DFT results

When an ordered monolayer of the thiol C6H6S (R-SH → RS* + ½ H2, R = phenyl) on pristine (110) facet of W is calculated with BEEF-vdW on rev-vdW-DF2 geometries (remark: this kind of calculation missed its lab check), the packing density with the lowest energy per molecule (out of 3.54, 4.04 and 4.72) is 4.04 molecules/nm².
We ran HSE06 on r2SCAN geometries on an O atom (bonded to 2 In and 1 Ga; 2.79 Å from the defect) at interstitial H (charge +1; as a hydroxyl; nearest metals In at 2.3 Å, Ga at 2.4 Å, In at 2.5 Å, Ga at 2.6 Å and Ga at 2.9 Å) in amorphous InGaZnO4 (remark: such values missed their lab check; a learned potential made the glass) and found that its quadrupole coupling C_Q of ¹⁷O is 6.26 MHz.
When the isolated neutral P–Br diatomic system (lowest electronic state found, head-on collision, by centre-of-mass energy) is calculated with scalar-relativistic CCSD(T) (remark: not checked against measurements), the distance of closest approach (at 1 eV) is 1.711 Å, the distance of closest approach (at 3 eV) is 1.638 Å, the distance of closest approach (at 10 eV) is 1.484 Å, the distance of closest approach (at 30 eV) is 1.280 Å, the distance of closest approach (at 100 eV) is 1.001 Å and the distance of closest approach (at 300 eV) is 0.736 Å.
When a substrate-free layer, 2.95 nm thick, parallel to the (110) plane of ruthenium aluminide (RuAl) (Pm-3m, #221) (14 atomic layers, with 7.9 O atoms/nm² adsorbed in an ordered layer on the top face) is calculated with PBEsol on rescaled r2SCAN geometries (remark: functionals differ widely on its moments), the largest atomic magnetic moment is 0.00 μB.
We ran harmonic transition-state theory on rev-vdW-DF2 on the elementary step CCHCH(O)CHC* + * → CCHCHCHC* + O* on Ir(111) (remark: this method missed its lab check on barriers) and found that its log10 of the forward rate constant in s⁻¹ (200 °C) is 7.8, its log10 of the forward rate constant in s⁻¹ (300 °C) is 8.8, its log10 of the forward rate constant in s⁻¹ (400 °C) is 9.5 and its log10 of the backward rate constant in s⁻¹ (300 °C, per site at unit coverages) is 1.1.
We ran rev-vdW-DF2//PBE0-D3(BJ) on the gas-phase reaction Mo(PhMe)2 → Mo(PhMe) + PhMe (remark: not checked against measurements) and found that its reaction enthalpy at 298 K is 356.2 kJ/mol.
When the elementary step CH3CO* + * → CH3C* + O* on Ru(0001) is calculated with harmonic transition-state theory on rev-vdW-DF2 (remark: this method missed its lab check on barriers), the log10 of the forward rate constant in s⁻¹ (200 °C) is 4.0, the log10 of the forward rate constant in s⁻¹ (300 °C) is 5.4, the log10 of the forward rate constant in s⁻¹ (400 °C) is 6.4 and the log10 of the backward rate constant in s⁻¹ (300 °C, per site at unit coverages) is -5.0.
When the sublimation Zn2(C10H24N3O)2(Me)2(s) → Zn2(C10H24N3O)2(Me)2(g) (C10H24N3O has SMILES CN(C)CC([O-])(CN(C)C)CN(C)C) (molecular crystal, space group P21/c, 2 formula units per primitive cell) is calculated with PBE0-D4//rev-vdW-DF2 (remark: the same calculation in rev-vdW-DF2 missed its lab check on differences between like compounds), the static sublimation energy (no vibrations) is 132.6 kJ/mol, the sublimation enthalpy at 298 K is 129.8 kJ/mol and the D4 dispersion part of the static sublimation energy is 157.1 kJ/mol.
We ran DFT-LDA on a parallel bilayer of WS2 in AbA BcB stacking (sites lettered from the bottom, anions in capitals, doped by two symmetric gates, carriers at 300 K, atoms held fixed) (remark: not checked against measurements) and found that its share of the carriers on layer 1 from the bottom with 3×10¹³ holes per cm² is 0.47, its share of the carriers on layer 2 from the bottom with 3×10¹³ holes per cm² is 0.53, its share of the carriers on layer 1 from the bottom with 1×10¹³ holes per cm² is 0.46, its share of the carriers on layer 2 from the bottom with 1×10¹³ holes per cm² is 0.54, its share of the carriers on layer 1 from the bottom with 0.3×10¹³ holes per cm² is 0.46 and its share of the carriers on layer 2 from the bottom with 0.3×10¹³ holes per cm² is 0.54.
We ran TASK on an N dangling bond (back-bonded to two Si) near the SiO2/Si3N4 interface (6.0 Å into the amorphous Si3N4 from interface 2) (remark: one site in one model; the glass itself may hold the carrier; the same calculation in HSE06 missed its lab check) and found that its transition level above valence band of amorphous Si3N4 (0/-1) is 0.79 eV.
We ran ωB97M-V//ωB97X-D3(BJ) on the unimolecular decomposition of the free AlH2Cl cation to Cl + AlH2⁺ (remark: not checked against measurements) and found that its dissociation energy at 0 K is 1.45 eV.
We ran LAK on r2SCAN geometries on an O atom (bonded to 2 In and 1 Zn at 1.87 to 2.32 Å) in amorphous In-Ga-Zn-O (In:Ga:Zn = 10:1:1) (defect-free, quenched sample 1) (remark: such values missed their lab check; a learned potential made the glass) and found that its quadrupole coupling C_Q of ¹⁷O is 4.94 MHz.
When In/Sb co-substituted anatase TiO2 with 4 In and 4 Sb on the Ti sublattice per 8 f.u. (lowest arrangement found, stress-free, space group I-4m2, the ideal anatase cell's axes a ≤ b, single domain at 0 K and fixed strain) is calculated with DFT (PBEsol) (remark: the same calculation in r2SCAN+rVV10 missed its lab check), the mean static permittivity is 10.7, the static permittivity along a is 11.3, the static permittivity along b is 11.3 and the static permittivity along c is 9.54.
We ran rev-vdW-DF2 on r2SCAN+rVV10 geometries on one Ti atom on a free-standing octahedral (1T) PtS2 monolayer missing one S atom from the upper face and a nearest S atom from the lower face (remark: not checked against measurements; may not be converged; the empty opening is metastable; a trap on the path costs more to leave) and found that its barrier to pass through the sheet from where it lands is 0.30 eV.
When the reaction Al(Cp)* → Al* + (Cp)* on Al-terminated Al3Ti(110) is calculated with optB88-vdW//rev-vdW-DF2 (remark: the same calculation in rev-vdW-DF2 missed its lab check), the activation barrier from the adsorbed reactant is 0.77 eV and the energy of the transition state relative to the gas-phase reactant is -1.09 eV.
When the C_B defect in h-boron nitride (P63/mmc, #194) (at the measured lattice, charge +1, atom: B with 3 N at 1.42 to 1.49 Å, 2.5 Å from the defect) is calculated with r2SCAN ΔSCF (remark: such values missed their lab check, which had only other elements), the core-level B 1s binding-energy shift (relative to the perfect crystal) is 1.40 eV, the initial-state part of the B 1s shift (relative to the perfect crystal) is 1.43 eV and the final-state (screening) part of the B 1s shift (relative to the perfect crystal) is -0.03 eV.
We ran r2SCAN meta-GGA on an H atom (neighbours Zn at 1.70 Å (which has 4 O), Zn at 1.82 Å (4 O), In at 2.33 Å (4 O); nearest O at 2.59 and 2.76 Å) at an O vacancy holding one H (charge 0; as H on metal; the missing O was bonded to 2 In and 1 Zn; nearest metals In at 2.0 Å, In at 2.0 Å, Zn at 3.0 Å, Zn at 3.3 Å and In at 3.7 Å) in a-InZnO (In:Zn = 2:1) (remark: not checked against measurements; a learned potential made the glass; it may ionize in a larger cell; this form is never the stable one in HSE06) and found that its isotropic ¹H hyperfine coupling is 48.7 MHz, its principal ¹H hyperfine value (smallest in size) is 46.0 MHz, its principal ¹H hyperfine value (middle in size) is 46.9 MHz and its principal ¹H hyperfine value (largest in size) is 53.3 MHz.
We ran ωB97M-V//ωB97X-D3(BJ) on an intermediate of the gas-phase ligand exchange Co(tmeda)Cl2 + AlH3 → CoH(tmeda)Cl + AlH2Cl (quartet, with both the old and the new bonds; tmeda: tetramethylethylenediamine) (remark: not checked against measurements) and found that its enthalpy at 298 K relative to the separated reactants is -119.5 kJ/mol.
When the reaction H2O* + I* → HI* + OH* on Al/Rh-terminated RhAl(110) is calculated with harmonic transition-state theory on optB88-vdW//rev-vdW-DF2 (remark: the same calculation in rev-vdW-DF2 missed its lab check on barriers), the log10 of the forward rate constant in s⁻¹ (200 °C, per site at unit coverages) is 0.7, the log10 of the forward rate constant in s⁻¹ (300 °C, per site at unit coverages) is 2.7, the log10 of the forward rate constant in s⁻¹ (400 °C, per site at unit coverages) is 4.2 and the log10 of the backward rate constant in s⁻¹ (300 °C, per site at unit coverages) is 12.0.
When polar orthorhombic (Pca21) Hf0.25Zr0.75O2 (stress-free, one quasi-random Zr24Hf8O64 cell, uniform polarization reversal with oxygen crossing the cation planes, through Pbcm) is calculated with HSE06 on r2SCAN+rVV10 geometries, the computed band gap (at the transition state) is 5.59 eV.
We ran r2SCAN meta-GGA on a nearest-neighbor Ga_Si–H_i pair in alpha-quartz silicon dioxide (net spin 0 μB at charge 0 and 1 μB at charge -1) (remark: it has rearranged away from the named sites; one charge is never the lowest (negative U); one vibration describes it poorly; from an extrapolated curve; such values missed their lab check) and found that its Huang Rhys factor (charge -1, from the geometry of charge 0) is 72.
We ran PBEsol at r2SCAN's lattice on a nearest-neighbor C_Al–C_Al pair in α-aluminium oxide (charge -4, C1 symmetry) and found that its bond length C-C (at the defect) is 1.308 Å.
When gaseous La(triaz)3 (triaz: 1,3-diisopropyltriazenido) is calculated with PBE0-D3(BJ), the dipole moment is 0.70 D, the HOMO energy is -5.98 eV, the computed HOMO-LUMO gap is 5.06 eV, the zero-point energy is 1601.2 kJ/mol, the standard entropy at 298 K is 943 J/(mol K) and the harmonic wavenumber of the strongest infrared band is 1399 cm-1.
When the gas-phase reaction Ru(C2H5)Cp(CO)2 → RuCp(CO)2 + C2H5 is calculated with rev-vdW-DF2//PBE0-D3(BJ) (remark: not checked against measurements), the reaction enthalpy at 298 K is 223.9 kJ/mol.
We ran rev-vdW-DF2 on Ru in place of one Si atom 3.0 Å below the Si-terminated NiSi2(111) surface (Ru relaxes off the site) and found that its height of Ru above the clean surface's top atoms is -2.27 Å, its displacement of Ru from the lattice site is 2.37 Å, its distance from Ru to the nearest Si is 2.40 Å, its distance from Ru to the nearest Ni is 2.68 Å, its Bader charge of Ru is -0.71 e and its largest displacement of a host atom is 0.29 Å.
We ran ωB97X-D3(BJ) on the transition state of the gas-phase ligand exchange Ni(CH2CHCH2)Cp + SiH2Cl2 → NiCpCl + SiH2ClCH2CHCH2 (triplet path) and found that its net spin population on the first reactant's atoms is 1.88.
When the gas-phase dissociation BrF4 → BrF3 + F is calculated with PBE0-D3(BJ)//ωB97X-D3(BJ) (remark: not checked against measurements), the bond dissociation energy at 0 K is 1.25 eV.
We ran optB88-vdW//rev-vdW-DF2 on NH3 adsorbed on Ni/Si-terminated NiSi(111) (1.16 nm² cell) (remark: not checked against measurements) and found that its mean adsorption energy per adsorbate (negative if bound) (0.9 per nm²) is -1.13 eV.
When GaCl3 adsorbed on hydroxylated wurtzite ZnO(0001), with 5.6 bridging OH per nm² (coverage 0.92 per nm², intact) is calculated with r2SCAN+rVV10 (remark: partly dissociated, with a bond stretched by over 18%; the slab has an unscreened polarization field; at best metastable, as a reacted form is lower in r2SCAN+rVV10; a bond of the surface opens), the net Bader charge on the adsorbate is -0.14 e and the vacuum level shift on adsorption is 2.25 eV.
We ran ωB97M-V/SMD//B3LYP-D4 on the aqueous cleavage of the Ge-Si bond of GeH2-Si on an edge of a ten-atom cage cut from silicon and capped with H, as on a (100) face, with Si elsewhere (a cluster model of SiGe) by HF (3 further explicit waters, etchant at 1 mol/L, direct path with no adduct) (remark: this method missed its lab check; the change with temperature is unreliable; ωB97M-V's barriers for Ge and SiGe are far above those from measured etch rates) and found that its Gibbs energy barrier at 80 °C (largest rise from the reactants or any minimum reached first) is 185.9 kJ/mol and its log10 of the Eyring rate per bond in s⁻¹ (80 °C, 1 mol/L of etchant) is -14.6.
We ran PBE0-D3(BJ)//ωB97X-D3(BJ) on electron-impact ion-pair formation from gas-phase RhCl(CO)3 giving Rh(CO)3⁺ and Cl⁻ (remark: not checked against measurements) and found that its thermochemical threshold energy at 0 K is 7.60 eV.
We ran r2SCAN on r2SCAN+rVV10 geometries on an S atom (in O2S; bonded to 2 O, and to Si of the surface) of reacted SO2 (inserted into a surface Si-Si bond) on Si(100)-(2×1):H with H–Si–Si–H dimers (coverage 0.85 per nm²) (remark: other products may be lower; less sure, as electrons probably drifted into a level that the hole pulls down) and found that its Bader charge of S (with the core hole, counting its charge) is 1.04 e and its adsorbate's gain of Bader electrons with the core hole (which overstates the charge transfer) is 0.49.